Simulation summary

Crystal & Symmetry & Functional & Remark & Formation energy per atom [eV/atom] & lab value \\
\hline
Sn2CGe & P3m1 & r2SCAN+D3(BJ) & - & 0.64 & - \\
Hf2Si3C5 & No. 160 & LDA & doubtful: it includes the strain energy of another functional's geometry & 0.41 & - \\
LaAuSi & No. 109 & PBE & - & -0.85 & - \\
La2Nb2O9 & No. 12 & PBE & - & -2.69 & - \\
wurtzite ZnTe & - & PET-OMat-S (machine-learned potential) & - & -0.47 & ZnTe (zincblende, F-43m): formation enthalpy -120.5 kJ/mol (298 K) \\
AgGaO2 & No. 160 & revPBE & doubtful: it includes the strain energy of another functional's geometry & -1.04 & - \\
SnLa2TiO6 & R-3 & PBE & - & -2.78 & - \\
CdSnSe2 & No. 187 & r2SCAN+rVV10 & - & -0.33 & - \\
W6C5 & No. 12 & r²SCAN & - & 0.10 & - \\
Si3Ge5 & No. 156 & SevenNet-l3i5 (machine-learned potential) & - & 0.02 & - \\
CoNiTaSi & No. 99 & PBE & doubtful: it includes the strain energy of another functional's geometry & -0.24 & - \\
WTiV2Si4 & Pmm2 & WC & doubtful: it includes the strain energy of another functional's geometry & -0.38 & - \\
Ru4Rh2CoNiAl8 & No. 65 & PBEsol & - & -0.77 & - \\
TiCoGeSi3 & C2 & SevenNet-l3i5 (machine-learned potential) & - & -0.24 & - \\
Hg3SeTe2 & No. 21 & PET-OMat-S (machine-learned potential) & - & -0.09 & - \\
WSSe & R3m & LDA & doubtful: it includes the strain energy of another functional's geometry & -0.81 & - \\